DFT results

r²SCAN+rVV10 predicts that ScClF2 (100) in P4/mmm (remark: about 0.5 eV more on a face of like energy) has a semilocal EA of 4.95 eV and a VBM depth below vacuum (semi-local functional) of 9.62 eV.

r²SCAN+U+rVV10 gives the (1 1 0) cubic NiVTcO<sub>7</sub> surface in P2<sub>1</sub>3, cubic a semilocal EA of 5.77 eV and a VBM depth below vacuum (semi-local functional) of 7.69 eV.

r2SCAN predicts that the (3 1 0) tetragonal Ba<sub>3</sub>SrTi<sub>4</sub>O<sub>12</sub> surface in I4mm, tetragonal (remark: a learned potential puts a cut that couldn't be used 0.13 J/m² lower) has a semilocal EA of 3.45 eV and a VBM depth below vacuum (semi-local functional) of 5.70 eV.